Q: What does PBEsol give for MnCoSn4(100) surface (space group #97) (thickness t = 12.9 Å)?
A: The magnetization M is 0.5 μ_B/atom.

Task: estimate the r2SCAN+SOC result for an atomically thin sheet of MoReSe4 (space group #59) (1L nanosheet) (remark: doubtful: it includes the strain energy of another functional's geometry).
Answer: heat of formation -0.4 eV atom⁻¹